Computed values

* Ca1 P2 Zn2 (P-3m1, no. 164), +1.5% biaxial strain in the (10-10) plane: PBE0 theoretical VBM–CBM gap 2.04 eV
* potassium nitrate phase IV: HSE06@PBE theoretical VBM–CBM gap 4.94 eV
* cubic double perovskite strontium aluminum tantalate: HSE theoretical VBM–CBM gap 5.08 eV
* Sr2AgO6I (Fm-3m), on the lattice of Ba2AgO6I: PBE+D3 theoretical VBM–CBM gap 0.00 eV
* Al1 In3 O6 (R3, no. 146), +2% biaxial strain in the (10-10) plane, other dimensions held: LDA theoretical VBM–CBM gap 1.65 eV
* B3 Ga1 N2 Sb2 (P3m1, no. 156): PBE0 theoretical VBM–CBM gap 0.00 eV
* SnSi5 (I-4m2): GW (G₀W₀@PBE) theoretical VBM–CBM gap 0.76 eV
* Cd1 Pb3 S6 Sn2 (Cmmm, no. 65): WC theoretical VBM–CBM gap 0.00 eV
* Hg1 Mg1 Se1 Te1 (Pmm2, no. 25): HSEsol theoretical VBM–CBM gap 1.02 eV
* NaNbO3 (Amm2): revPBE theoretical VBM–CBM gap 2.11 eV; vs experimental value: NaNbO3 (perovskite, Pbcm): band gap = 3.3 eV
* wurtzite ZnS (P63mc), -3% uniaxial strain along [11-20]: r²SCAN theoretical VBM–CBM gap 2.69 eV; vs experimental value: unstrained ZnS (2H, P63mc): band gap = 3.91 eV (2 K, gap at Gamma)
* N1 Sn3 Tl1 (Pm-3m, no. 221): GGA-PBEsol theoretical VBM–CBM gap 0.00 eV
* BCT-zinc(II) oxide, +1% biaxial strain in the (001) plane: HSE06@PBE theoretical VBM–CBM gap 2.53 eV; vs experimental value: unstrained ZnO (P63mc): band gap = 3.2 eV (300 K)
* C15 NaPt2 (Fd-3m), at 2.5 GPa: LDA+SOC theoretical VBM–CBM gap 0.00 eV
* LiLaAg2 (P4/mmm), +1.6% uniaxial strain along [110]: rSCAN theoretical VBM–CBM gap 0.00 eV
* Cd5 S1 Se2 Te2 (Imm2, no. 44): PBE0 theoretical VBM–CBM gap 1.93 eV